Formula, Symmetry, Case, Theory, Result
La2NiGaO6, C2/m, -, r²SCAN+U, volume per atom 12 Å^3/atom
AgW19Te6Se32, R3, -, r²SCAN+rVV10, net magnetic moment μ 0.0 μB per atom
delafossite LuAgO2, R-3m, neutral O vacancy defect (Vac_O), r²SCAN, vacancy-induced Δμ_tot 0.00 μ_B
ScZr2N3, P-3m1, -, r²SCAN, net magnetic moment μ 0.0 μB per atom